Calculated properties

Within PBEsol, the Ag_Cu substitutional defect at the Σ5(210)[001] STGB in fcc Cu (uniaxial tensile strain along the GB normal at 0 K with fixed transverse dimensions, one silver atom per 0.14 nm² of GB, bicrystal of 30 sites, 3.6 Å wide at its narrowest, 12 Å between GBs) (remark: not checked against measurements) is found to have a relative change in ideal tensile strength σ_max from the clean-boundary value of -17.7 %.